DFT results

monoclinic MgZr8 [C2/m] by r2SCAN → total magnetic moment per atom 0.00 Bohr magnetons per atom
tetragonal MgSb2 [I4_122] by r2SCAN → total magnetic moment per atom 0.00 Bohr magnetons per atom
cubic Y4CuS3 [Pm-3m] by HSE06 → total magnetic moment per atom 0.17 Bohr magnetons per atom
HfMoSb4 [Cm] by HSE06 → total magnetic moment per atom 0.00 Bohr magnetons per atom